| Formula | Space group | Method | ρ [g/cm^3] | Energy relative to competing phases [meV atom⁻¹] | Cohesive energy [eV/atom] |
|---|---|---|---|---|---|
| Mg₄Se₃S | P4̄3m, #215 | r2SCAN+rVV10 | 3.04 | 34 | 3.80 |